Computed values

HISS predicts that V_O in low-density a-InGaZnO<sub>4</sub> (5.24 g/cm³) (Δμ = 0 relative to ½O<sub>2</sub>, E<sub>F</sub> = CBM, sample 5 with 168 atoms) (remark: a learned potential made the glass; not checked against measurements) has a formation energy at the most stable site (charge 0) of 2.74 eV.